## F absorbed interstitially just under the (10-11) surface of Ru, 1.5 F atoms/nm², lowest-energy site 2.15–4.3 Å below the surface
RPBE on rescaled rev-vdW-DF2 geometries results
remark: the same calculation in rev-vdW-DF2 missed its lab check on pure metals; metastable, as a structure with a displaced host atom lies lower
fluorine incorporation energy for μ_F = E(HF) − ½ E(H<sub>2</sub>) (gas-phase references, negative if exothermic): 5.98 eV
relative energy vs. surface F: 6.26 eV

## interstitial B atom beneath the tetragonal WSi<sub>2</sub>(112) surface with Si termination, 1.2 B/nm², most stable site at depth ≤ 2.15 Å
RPBE on rescaled rev-vdW-DF2 geometries results
remark: the same calculation in rev-vdW-DF2 missed its lab check on pure metals
reaction energy ΔE for BH<sub>3</sub>(g) → absorbed B + 3/2 H<sub>2</sub>(g) (ΔE < 0 exothermic): -0.16 eV